DFT results

According to DFT (PBEsol), the band of the rock of CH3 bonded to N (mixed with the rock of CH3 bonded to C; the lower in wavenumber of 2 such; 4 modes per cell) at the reacting site before the step O-H* + O-Hf(NEtMe)3* → (O)2Hf(NEtMe)2* + HNEtMe (earlier: Hf(NEtMe)4 binds at O-H and loses NEtMe as HNEtMe) on amorphous SiO2 with 4.1 OH per nm² (1.5 nm² cell) (remark: such values missed their lab check in r2SCAN+rVV10; one small patch, and a learned potential made the glass) has an intensity-weighted ⟨ν̃_harm⟩ of 1075 cm⁻¹.
According to r2SCAN with semicore states, a Zn atom (bonded to 4 O at 1.87 to 2.31 Å) in amorphous InGaZnO4 of low density (5.53 g/cm³) (defect-free, quenched sample 2) (remark: such values missed their lab check; a learned potential made the glass) has an electric quadrupole interaction constant C_Q(⁶⁷Zn) of 44.8 MHz.
According to r2SCAN+rVV10//rev-vdW-DF2, W(CH3C(CH2)(CH3)N) adsorbed on Si-terminated tetragonal WSi2(112) (remark: the same calculation in rev-vdW-DF2 missed its lab check) has a formation energy relative to W(s), CH4(g), NH3(g) and H2(g) of 3.15 eV.
According to transition-state theory on r2SCAN+rVV10, the reaction [C5H7O2]* + HfCl4 → Cl* + [C5H7O2]HfCl3* at a full inhibitor layer of acetylacetone (enol) (bound by Hacac + OH* → C5H7O2* + H2O; 3.3 per nm²) on amorphous HfO2 surface with an OH density of 6.7 nm⁻² (10 Pa gas pressure, 1.19 nm² cell) (remark: not checked against measurements; from a constrained structure, not a true saddle; in the adsorbed product the ligand only bridges to the surface; one patch of a glass that a learned potential made; the top may be a constrained point on the way into the layer; with estimated vibrations) has a lg(k_rev/s⁻¹), T = 250 °C of 0.3.
At the ωB97M-V//ωB97X-D3(BJ) level, gaseous TaCl4Br (name: bromotetrachlorotantalum) shows an energy change of the cation on relaxation from the neutral geometry of -1.01 eV and a ΔE_relax (anion, neutral geometry → anion geometry) of -0.26 eV.
According to r2SCAN+rVV10, a free-standing (100) film of 2 cation layers cut from cubic (fluorite, Fm-3m) CeO2 (bare) (remark: the same calculation in HSE06 missed its lab check; it may have no barrier to the lower form; only metastable; the k-mesh can miss a band edge) has an IE from the bulk valence band edge (higher-E_vac face) of 6.66 eV and a bulk-referenced IP of the surface with the lower vacuum energy of 6.62 eV.
At the r2SCAN-D4//ωB97X-D3(BJ) level, dissociative electron capture by gaseous CF3CH=CHCF3 to yield CF3CHCHCF2 and F⁻ (parent molecule: (E)-1,1,1,4,4,4-hexafluoro-2-butene) (remark: not checked against measurements) shows a 0 K thermochemical threshold energy of 1.25 eV.
At the RPBE level, the hcp Ru(0001) / Nb-terminated A15 Nb3Al(001) junction (sequence from the lowest layer up, 17:4 near-coincidence of surface cells, strains within 1.6%, 7° rotation between one crystal's close-packed rows and the next's) (remark: the same calculation in r2SCAN missed its lab check; an idealized interface) shows a work of adhesion between lower ruthenium and upper Nb3Al of 4.59 J/m2.
According to r2SCAN on r2SCAN+rVV10 geometries, a C atom (in C6H18N3Si; bonded to 3 H and N; C-N 1.45 Å) of reacted SiH(NMe2)3 (split into C6H18N3Si (on Ir) and H (on Ir)) on bare Ir(111) (coverage 0.98 per nm²) (remark: other products may be lower) has a ground-state q_Bader(C) of 0.39 e.
According to DFT (r2SCAN), a tin dopant on an aluminum site (Sn_Al) in Al2Cu (I4/mcm) has a relaxation volume in a 192-site supercell of 9.3 Å3, a nearest defect atom–Cu distance of 2.65 Å, a displacement of the Sn defect atom from its site center of 0.12 Å and a Bader charge of the Sn defect atom of -0.35 e.
According to r2SCAN-D4//ωB97X-D3(BJ), the gas-phase dissociation Te(NH2)(NEtMe) → Te(NH2) + NEtMe (remark: not checked against measurements) has a BDE(0 K) of 1.59 eV.
According to optB88-vdW//rev-vdW-DF2, the reaction AlH2(CH3CH(CH3)O)* → AlH2* + CH3CH(CH3)O* on Al-terminated γ-TiAl(110) (remark: this method puts whole depositions too far uphill) has a reaction energy at infinite separation of the adsorbed species of 0.34 eV.
According to DFT (PBEsol), the antipolar Pbca phase of Hf0.5Zr0.5O2 with 6.25% of the cations replaced by Al, another 3.12% by Ce and 1.56% of the O atoms removed for charge compensation (zero pressure, one Zr15Hf14Al2CeO63 SQS) (remark: not checked against measurements) has a ΔE relative to the polar Pca2_1 phase of -6.9 meV per formula unit.
At the DD-RSH-CAM level, interstitial K in monoclinic ZrO2 (P21/c) (remark: a lower state may be missing; the carriers may be the host's own; this method missed its lab check on levels) shows a zero-phonon transition energy for hole capture by the q = 0 defect of 5.53 eV, a relaxation energy E_rel (hole capture, initial charge 0) of 0.77 eV, an average phonon energy ⟨ħω⟩ for hole trapping at a defect of charge 0 of 73 meV, a lower limit of the Huang-Rhys parameter for hole capture at q = 0 of 10.6, a ΔEb (classical, nonradiative hole capture, q = 0) of 7.36 eV and an Eem (radiative h⁺ capture, initial charge 0) of 4.76 eV.
According to DD-PBE0 on HSE06 geometries, the carbon–vacancy complex (C_N–V_O) in sinoite (Si2N2O) (charge +2, spin 1/2, about C1 symmetry, nucleus: O with 2 Si at 1.62 Å, 2.81 Å from the atom with the most spin) has a ¹⁷O isotropic hyperfine coupling constant of -5.75 MHz, an anisotropic part b of the ¹⁷O hyperfine interaction (A∥ = a_iso + 2b) of -3.35 MHz, an e²qQ/h for ¹⁷O of -5.21 MHz and a site spin magnetisation (Voronoi-cell integration) of 0.019 electrons.
At the B2GP-PLYP-D3(BJ)//ωB97X-D3(BJ) level, gaseous ZnEt(vinyl) (name: ethyl(vinyl)zinc) (remark: not checked against measurements; the ion is at best metastable) shows an EA (adiabatic) of -0.41 eV and a VDE of the anion of 0.23 eV.